Calculated properties

| Compound | System | Theory | Remark | Core-level Hf 4f7/2 binding-energy shift (relative to the substrate's own line) [eV] |
|---|---|---|---|---|
| a-HfO2 with F coverage of 6.7 nm⁻² | surface Hf atom (bonded to 5 O and F, and to N of the adsorbate; 3.4 Å below the adsorbate-free surface's top heavy atom) beside intact adsorbed NF3, at a coverage of 0.84/nm² | PBEsol ΔSCF on r2SCAN+rVV10 geometries | its lab check passed, but had no case like this; one small patch, and a learned potential made the glass; the surface is metastable, as it has a lower form; at best metastable, as a reacted form is lower; less sure for a transition metal in a compound | 0.64 |